compound; symmetry; system; method; directionally averaged tensile surface stress [N/m]
stannite Cu2CdSnS4; I-42m; (102)-oriented surface, outermost layer 2 S, subsurface Cu2CdSn; r²SCAN; 0.3
Sc2SbSe; Pmmn; (101) surface, ending in SbSe over 2 Sc; r²SCAN; 0.3